Computed values

compound, symmetry, functional, DOS near EF (about ±0.2 eV) [states/eV per atom]
Mg2ZnAl6, C2/m, HISS, 0.292